1. Si-Ge bond breaking by HF(aq) in SiGe modeled as a Si(GeH3)(OH)2-GeH3 cluster, associative attack at 1 molar etchant, with 3 more water molecules included explicitly: LC-ωPBE-D3(BJ)/SMD//B3LYP-D4 (remark: this method missed its lab check; in ωB97M-V/SMD it lies below a neighboring minimum, so is no barrier from that side) ΔG(TS3, H transfer) vs. separated reactants at 25 °C 51.4 kJ/mol